Calculated properties

Task: estimate the r²SCAN+rVV10 result for Mo(110) with adsorbed MoO2Cl2 and no other surface species or termination layer (coverage 0.89 per nm², intact) (remark: partly dissociated, with a bond stretched by over 18%; at best metastable, as a reacted form is lower in r2SCAN+rVV10).
Answer: Bader charge on the adsorbate (net, positive for electron loss) -2.41 e and change in surface work function due to the adsorbate -0.19 eV

Q: What does r²SCAN+rVV10 give for clean c-TaN(100) substrate, distorted, after NH3 adsorption (coverage 0.65 per nm², intact) (remark: the thin slab distorts; the surface is metastable, as it has a lower form)?
A: The Bader charge on the adsorbate (net, positive for electron loss) is 0.06 e and the change in surface work function due to the adsorbate is -0.43 eV.

Q: What does rev-vdW-DF2 give for CCHC(C)CH(C)O* on Ru(10-11)?
A: The Bader charge on the adsorbate (net) is -2.06 e, the adsorption-induced work function change at a coverage of one adsorbate per 0.93 nm² is -0.28 eV and the highest unscaled harmonic adsorbate frequency ω_max is 3033 cm-1.

Q: What does rev-vdW-DF2 give for CH2 adsorbed on Si-terminated ZrSi2(021) (axes c < a < b)?
A: The Bader charge on the adsorbate (net) is -1.10 e, the adsorption-induced work function change at a coverage of one adsorbate per 0.92 nm² is -0.11 eV and the highest unscaled harmonic adsorbate frequency ω_max is 3052 cm-1.